Calculations on the band of the antisymmetric deformation of CH3 bonded to Si (6 modes per cell) at the reacting site before the step O-SiMe3* + AlMe3 → O-AlMe2* + SiMe4 (earlier: SiMe3(NMe2) binds at O-H and loses NMe2 as HNMe2) on alpha-cristobalite SiO2 (101) surface carrying 4.9 × 10¹⁴ single silanols/cm² (1.6 nm² supercell) with r2SCAN+rVV10 (remark: not checked against measurements) yield an IIR per cell (E ⊥ surface) of 9.4 km/mol.